Calculated properties

Q: What does HSE06 (relaxed in HSE06) + transition-state theory with r2SCAN prefactors give for interstitial H in amorphous InGaZnO4 (168-atom sample no. 4) (remark: a learned potential made the glass; the activation energy is too high, to judge by measurements)?
A: The log10 of the defect diffusion coefficient in cm²/s for charge state +1 at 100 °C is -18.7, the log10 of the defect diffusion coefficient in cm²/s for charge state +1 at 200 °C is -15.0, the log10 of the defect diffusion coefficient in cm²/s for charge state +1 at 300 °C is -12.4 and the log10 of the defect diffusion coefficient in cm²/s for charge state +1 at 400 °C is -10.7.